DFT results

Pt2GeSi(100) (Pmma), slab thickness = 9.8 Å | r²SCAN | mean distance to the nearest neighbour: 2.445 Å | distance between the film's outermost nuclei: 7.651 Å | shortest distance between two atoms: 2.410 Å
rock salt lead telluride(001) (Fm-3m), slab thickness = 13.1 Å | GGA-PBE | mean distance to the nearest neighbour: 3.080 Å | distance between the film's outermost nuclei: 9.957 Å | shortest distance between two atoms: 3.062 Å
MgHg4S5(100) (I-4m2), slab thickness = 6.2 Å | GGA-PBEsol | mean distance to the nearest neighbour: 2.470 Å | distance between the film's outermost nuclei: 4.551 Å | shortest distance between two atoms: 2.379 Å
ThCoGa4 (Cmcm), (110) surface, 8.0 Å film | r²SCAN | mean distance to the nearest neighbour: 2.519 Å | distance between the film's outermost nuclei: 6.809 Å | shortest distance between two atoms: 2.368 Å
WTiC2(11-20) (P-6m2), slab thickness = 5.4 Å | GGA-PBEsol | mean distance to the nearest neighbour: 2.019 Å | distance between the film's outermost nuclei: 4.195 Å | shortest distance between two atoms: 1.938 Å
PtAu(11-20) (R-3m), slab thickness = 7.0 Å | GGA-PBEsol | mean distance to the nearest neighbour: 2.692 Å | distance between the film's outermost nuclei: 5.620 Å | shortest distance between two atoms: 2.599 Å
NaSbTe2(11-20) (P3m1), slab thickness = 7.8 Å | GGA-PBEsol (remark: doubtful: the cells may differ in a second way, such as a distortion that only some of them made, so their differences needn't come from the stated change) | mean distance to the nearest neighbour: 2.842 Å | shortest distance between two atoms: 2.722 Å
SrCd2P2(0001) (P-3m1), slab thickness = 22.0 Å | GGA-PBE | mean distance to the nearest neighbour: 2.737 Å | distance between the film's outermost nuclei: 19.67 Å | shortest distance between two atoms: 2.591 Å
Li2BaGa2(100) (I4/mmm), slab thickness = 9.9 Å | GGA-PBEsol | mean distance to the nearest neighbour: 2.737 Å | distance between the film's outermost nuclei: 8.240 Å | shortest distance between two atoms: 2.474 Å
wurtzite indium antimonide(10-10) (P63mc), slab thickness = 15.9 Å | GGA-PBEsol | mean distance to the nearest neighbour: 2.803 Å | distance between the film's outermost nuclei: 13.90 Å | shortest distance between two atoms: 2.750 Å
CsCl-type ruthenium monosilicide(110), slab thickness = 6.2 Å | GGA-PBEsol | mean distance to the nearest neighbour: 2.484 Å | distance between the film's outermost nuclei: 4.160 Å | shortest distance between two atoms: 2.445 Å
nickel bromide (R-3m), sheet, number of layers: 2 | r²SCAN+rVV10 | mean distance to the nearest neighbour: 2.536 Å | height between the outermost atoms: 8.976 Å | mean spacing of the layers: 6.136 Å
NaTl-type LiZn (Fd-3m), (111) surface, 7.0 Å film | GGA-PBEsol | mean distance to the nearest neighbour: 2.544 Å | distance between the film's outermost nuclei: 6.338 Å | shortest distance between two atoms: 2.520 Å
Ru3Co(100) (Imm2), slab thickness = 5.3 Å | GGA-PBEsol | mean distance to the nearest neighbour: 2.458 Å | distance between the film's outermost nuclei: 3.786 Å | shortest distance between two atoms: 2.440 Å
BAlAsSb (R3m), (11-20) surface, 3.9 Å film | GGA-PBE | mean distance to the nearest neighbour: 2.172 Å | distance between the film's outermost nuclei: 2.600 Å | shortest distance between two atoms: 2.035 Å
NiCu6(100) (C2/m), slab thickness = 12.4 Å | r²SCAN | mean distance to the nearest neighbour: 2.469 Å | distance between the film's outermost nuclei: 11.60 Å | shortest distance between two atoms: 2.418 Å
Li5Cl3Br2(11-20) (R-3m), slab thickness = 3.6 Å | LDA | mean distance to the nearest neighbour: 2.296 Å | distance between the film's outermost nuclei: 2.284 Å | shortest distance between two atoms: 2.260 Å
rutile hafnium oxide(100), slab thickness = 4.8 Å | GGA-PBEsol | mean distance to the nearest neighbour: 1.952 Å | distance between the film's outermost nuclei: 4.248 Å | shortest distance between two atoms: 1.944 Å
Ni6Ge2P (P-62m), (10-10) surface, 15.9 Å film | GGA-PBEsol | mean distance to the nearest neighbour: 2.269 Å | distance between the film's outermost nuclei: 14.33 Å | shortest distance between two atoms: 2.170 Å
zirconia(100) (P42/nmc), slab thickness = 3.6 Å | LDA | mean distance to the nearest neighbour: 1.955 Å | distance between the film's outermost nuclei: 1.855 Å | shortest distance between two atoms: 1.955 Å
GaAl2SbAs2(100) (I-4m2), slab thickness = 6.3 Å | r²SCAN | mean distance to the nearest neighbour: 2.491 Å | distance between the film's outermost nuclei: 4.870 Å | shortest distance between two atoms: 2.449 Å
ε-Au3In(100), slab thickness = 9.4 Å | GGA-PBEsol | mean distance to the nearest neighbour: 2.898 Å | distance between the film's outermost nuclei: 7.416 Å | shortest distance between two atoms: 2.880 Å
IrNiSi2(100) (Pmn21), slab thickness = 7.0 Å | GGA-PBE | mean distance to the nearest neighbour: 2.309 Å | distance between the film's outermost nuclei: 5.115 Å | shortest distance between two atoms: 2.246 Å
Hf4CN(100) (Cmmm), slab thickness = 15.2 Å | GGA-PBE | mean distance to the nearest neighbour: 2.239 Å | distance between the film's outermost nuclei: 14.14 Å | shortest distance between two atoms: 2.182 Å
ScGaN2(11-20) (P3m1), slab thickness = 8.4 Å | GGA-PBEsol | mean distance to the nearest neighbour: 1.944 Å | distance between the film's outermost nuclei: 6.927 Å | shortest distance between two atoms: 1.857 Å
Ag2Al3(001) (C2/m), slab thickness = 5.0 Å | GGA-PBE | mean distance to the nearest neighbour: 2.680 Å | distance between the film's outermost nuclei: 3.380 Å | shortest distance between two atoms: 2.666 Å
Ga3Al2As2Sb3(11-20) (R3m), slab thickness = 4.3 Å | GGA-PBE | mean distance to the nearest neighbour: 2.535 Å | distance between the film's outermost nuclei: 2.934 Å | shortest distance between two atoms: 2.418 Å
Co, (111) film, about 8 Å thick, with Ru for the outermost Co | GGA-PBEsol | mean distance to the nearest neighbour: 2.444 Å | height between the outermost atoms: 6.158 Å | distance from a replaced site to the nearest atom of the rest of the film: 2.522 Å
InAl2N2P (P3m1), (11-20) surface, 3.5 Å film | r²SCAN | mean distance to the nearest neighbour: 1.915 Å | distance between the film's outermost nuclei: 2.660 Å | shortest distance between two atoms: 1.786 Å
LaSO(110) (Cmce), slab thickness = 10.7 Å | r²SCAN | mean distance to the nearest neighbour: 2.220 Å | distance between the film's outermost nuclei: 9.955 Å | shortest distance between two atoms: 2.097 Å
Ir3Pt(0001) (P63/mmc), slab thickness = 4.5 Å | GGA-PBEsol | mean distance to the nearest neighbour: 2.649 Å | distance between the film's outermost nuclei: 2.402 Å | shortest distance between two atoms: 2.624 Å
ScInN2(010) (C2/m), slab thickness = 6.4 Å | LDA | mean distance to the nearest neighbour: 2.107 Å | distance between the film's outermost nuclei: 4.886 Å | shortest distance between two atoms: 2.020 Å